According to DFT (PBEsol), AlInTe3 (space group Cc, no. 9) has a G_VRH of 14.13 GPa, a Young's modulus (Voigt–Reuss–Hill average) of 35.29 GPa, a νH of 0.248, a polycrystalline longitudinal elastic wave velocity vl of 2.833 km s⁻¹ and a polycrystalline shear wave velocity of 1.639 km s⁻¹.

At the DFT (PBEsol) level, CsMgAuSe2 (space group Cmme) shows a G_VRH of 9.92 GPa, a Young's modulus (Voigt–Reuss–Hill average) of 25.83 GPa, a νH of 0.302, a polycrystalline longitudinal elastic wave velocity vl of 2.436 km s⁻¹ and a polycrystalline shear wave velocity of 1.296 km s⁻¹.